DFT results

orthorhombic In4P3Sb (space group #38) (+2.4% axial strain along [010] at fixed cross-section) was studied in SevenNet-0 (machine-learned potential), where its E_strain equals 3.390 meV atom⁻¹ and its tension-positive uniaxial stress equals 1.536 GPa.
trigonal Co2GePd2Si (space group #156) (-0.75% strain applied along the [0001] axis) was studied in PET-OMat-S (machine-learned potential) (remark: doubtful: it relaxed to a cell whose proportions differ from the given one's by over 8%), where its E_strain equals 0.104 meV atom⁻¹ and its tension-positive uniaxial stress equals -0.271 GPa.
2H-SiC (space group P63mc) (+0.75% biaxial strain in the (0001) plane) was studied in GFN1-xTB (tight binding), where its E_strain equals 1.923 meV atom⁻¹ and its half-trace of the in-plane stress tensor (compression negative) equals 3.578 GPa.
Within PET-OMAD-S (machine-learned potential), monoclinic Ge3Si5Ti8 (space group #10) (+3% strain applied along the [001] axis) (remark: doubtful) is found to have an E_strain of 7.501 meV atom⁻¹ and a tension-positive uniaxial stress of 5.401 GPa.
orthorhombic Cu2NiSn (space group #38) ((001) biaxial strain, ε = -2%) was studied in SevenNet-0 (machine-learned potential), where its E_strain equals 4.818 meV atom⁻¹ and its half-trace of the in-plane stress tensor (compression negative) equals -2.674 GPa.
Ni3GeSi2 (space group Pm) (-2% uniaxial strain along [001]) was studied in LDA (remark: doubtful: the k-mesh, or the interpolation on it, may be too coarse), where its E_strain equals 0.883 meV atom⁻¹ and its tension-positive uniaxial stress equals 0.440 GPa.
Within PET-OMat-S (machine-learned potential), monoclinic LuO7Si2Y (space group #12) ((100) biaxial strain, ε = -1%) is found to have an E_strain of 1.728 meV atom⁻¹ and a half-trace of the in-plane stress tensor (compression negative) of -2.137 GPa.
Within r²SCAN, AuAgZn2 (space group Fm-3m) (+2.4% biaxial strain in the (001) plane) (remark: doubtful) is found to have an E_strain of -1.297 meV atom⁻¹.
Within PBEsol, cubic InN (space group #216) (+1.5% strain applied along the [110] axis) is found to have an E_strain of 1.453 meV atom⁻¹ and a tension-positive uniaxial stress of 2.093 GPa.
Within PET-MAD-S 1.6 (machine-learned potential), monoclinic N6Nb5Ta (space group #12) ((001) biaxial strain, ε = -2%) is found to have an E_strain of 16.22 meV atom⁻¹ and a half-trace of the in-plane stress tensor (compression negative) of -12.46 GPa.
Within PBEsol, rocksalt SnTe (space group #225) ((110) biaxial strain, ε = -2%) is found to have an E_strain of 8.238 meV atom⁻¹ and a half-trace of the in-plane stress tensor (compression negative) of -2.109 GPa.
tetragonal Al5CoNi4 (space group #123) (+0.5% strain applied along the [100] axis) was studied in EAM (force field), where its E_strain equals 0.085 meV atom⁻¹ and its tension-positive uniaxial stress equals 0.476 GPa.
Within PET-OMat-S (machine-learned potential), rhombohedral MnSe (space group #166) ((0001) biaxial strain, ε = -1.5%) is found to have an E_strain of 2.660 meV atom⁻¹ and a half-trace of the in-plane stress tensor (compression negative) of -1.415 GPa.
Within GFN1-xTB (tight binding), orthorhombic N4TiV2W (space group #25) (+1.6% biaxial strain in (001), no Poisson relaxation) is found to have an E_strain of 8.106 meV atom⁻¹ and a half-trace of the in-plane stress tensor (compression negative) of 9.211 GPa.
tetragonal AgPb3 (space group #139) ((100) biaxial strain, ε = +1.5%) was studied in EAM (force field), where its E_strain equals 0.621 meV atom⁻¹ and its half-trace of the in-plane stress tensor (compression negative) equals 0.228 GPa.
Within PBEsol, rock-salt BaS (space group Fm-3m) (+2% uniaxial strain along [001], other dimensions held) is found to have an E_strain of 3.626 meV atom⁻¹ and a tension-positive uniaxial stress of 1.832 GPa.